{"formula": "reduced-density amorphous InGaZnO4 (ρ = 4.75 g cm⁻³)", "case": "Zn atom (bonded to 4 O; 3.73 Å from the defect) at an O vacancy holding one H (charge +1; as H on metal; the missing O was bonded to 2 In and 1 Zn; nearest metals In at 2.1 Å, Zn at 2.5 Å, In at 2.6 Å, Zn at 2.9 Å and Zn at 3.7 Å)", "xc": "LAK on r²SCAN geometries", "remark": "such values missed their lab check; a learned potential made the glass; the sign means little, as η is near 1", "⁶⁷Zn quadrupole coupling constant (C_Q) [MHz]": -15.9}